formula & system & method & remark & log10 of the rate of crossing the barrier in s⁻¹ (from the gas at 1 Torr, per free site, 400 °C) & log10 of the rate constant of crossing the barrier in s⁻¹ (from the adsorbed state, 100 °C) & log10 of the rate constant of crossing the barrier in s⁻¹ (from the adsorbed state, 200 °C) & log10 of the rate constant of crossing the barrier in s⁻¹ (from the adsorbed state, 300 °C) & log10 of the rate constant of crossing the barrier in s⁻¹ (from the adsorbed state, 400 °C) \\
\hline
(101) surface of α-cristobalite SiO2 with 4.9 Q³ silanols per nm² & reaction O-BBr2* + H2O → O-BBr(OH)* + HBr (co-reactant's ligand exchange; following O-H* + BBr3 → O-BBr2* + HBr; the grafted B is bonded to one O of the surface), cell area 1.63 nm² & transition-state theory on HSE06-D3(BJ)//r²SCAN+rVV10 with a ωB97M-V cluster correction & r2SCAN+rVV10 missed its lab check on barriers & 4.7 & 5.8 & 7.3 & 8.2 & 8.9 \\